First-principles data

r2SCAN+rVV10//rev-vdW-DF2 run on the reaction SiHN(C(CH3)(NCH3))(CH3)* → Me-amd* + SiH* on Ir(111), Me-amd: N,N'-dimethylacetamidinate (remark: the same calculation in rev-vdW-DF2 missed its lab check) finished: Ea from the adsorbed reactant = 0.26 eV
RPBE//rev-vdW-DF2 run on SiO_ads → O_ads + Si_ads on the (10-11) surface of ruthenium finished: Ea from the adsorbed reactant = 0.43 eV, ETS − E(gas-phase reactant) = -2.34 eV
r2SCAN+rVV10//rev-vdW-DF2 run on the reaction SiH3* → SiH2* + H* on Mo(110) (remark: the same calculation in rev-vdW-DF2 missed its lab check) finished: Ea from the adsorbed reactant = 0.09 eV
optB88-vdW//rev-vdW-DF2 run on fragmentation of surface-bound SiH3CH3 into CH3 and SiH3 adsorbates on ZrSi2(021) (Si as the terminating layer, unit cell edges c < a < b) (remark: the same calculation in rev-vdW-DF2 missed its lab check) finished: Ea from the adsorbed reactant = 1.11 eV, ETS − E(gas-phase reactant) = 0.61 eV
optB88-vdW//rev-vdW-DF2 run on dissociation step *cyclo[C(CH2CH3)(SiCl)CHCHCHCH] → *EtC5H4 + *SiCl on Ni2Si(100) (δ phase, Ni-terminated, axes b < a < c) (remark: the same calculation in rev-vdW-DF2 missed its lab check; a lower path, on which other bonds change too, may exist) finished: Ea from the adsorbed reactant = 1.03 eV
r2SCAN+rVV10//rev-vdW-DF2 run on the reaction SiHN(CH3)2* → N(CH3)2* + SiH* on Si-terminated C54-TiSi2(111) (remark: the same calculation in rev-vdW-DF2 missed its lab check) finished: Ea from the adsorbed reactant = 0.72 eV
RPBE//rev-vdW-DF2 run on the reaction SiHF3* → SiF3* + H* on Si-terminated NiSi2(111) finished: Ea from the adsorbed reactant = 0.82 eV, ETS − E(gas-phase reactant) = 0.90 eV
optB88-vdW//rev-vdW-DF2 run on reaction AlH2(iPr-amd)* → AlH(iPr-amd)* + H* on Al/Co-terminated CoAl(110), iPr-amd: N,N'-diisopropylacetamidinate (remark: the same calculation in rev-vdW-DF2 missed its lab check) finished: Ea from the adsorbed reactant = 0.06 eV, ETS − E(gas-phase reactant) = -3.80 eV